We ran LAK on r²SCAN geometries on an O atom (bonded to 3 In; 1.77 Å from the defect) at interstitial H (charge +1; as a hydroxyl; nearest metals Ga at 2.4 Å, In at 2.6 Å, In at 2.6 Å, In at 2.9 Å and In at 3.2 Å) in amorphous In-Ga-O with In:Ga = 1:1 (remark: such values missed their lab check; a learned potential made the glass) and found that its ¹⁷O QCC (C_Q) is 3.98 MHz.

When Ir₃V (space group Pm-3m) (no grain boundaries, completely diffuse surface scattering, orientation average) is calculated with PBEsol + a Boltzmann size-effect model (remark: not checked against measurements; its bulk resistivity comes from a calculation that missed its lab check), the electrical resistivity as a 5 nm thin film at 295 K is 21.1 μΩ cm, the electrical resistivity as a 10 nm thin film at 295 K is 16.2 μΩ cm, the electrical resistivity as a 20 nm thin film at 295 K is 13.6 μΩ cm and the electrical resistivity as a 50 nm thin film at 295 K is 12.0 μΩ cm.